{"formula": "Rh2IrV", "sg": "P4/mmm", "xc": "SG4", "volume [Å³/atom]": 13.4}
{"formula": "A15 SnMo3", "case": "-3% biaxial strain in the (001) plane", "xc": "r2SCAN meta-GGA", "volume [Å³/atom]": 15.9}
{"formula": "PtV7", "sg": "Im-3m", "xc": "DFT (PBEsol)", "volume [Å³/atom]": 13.1}
{"formula": "chalcopyrite CdSnAs2", "sg": "I-42d", "case": "-0.8% biaxial strain in the (110) plane", "xc": "DFT (PBEsol)", "volume [Å³/atom]": 27.7}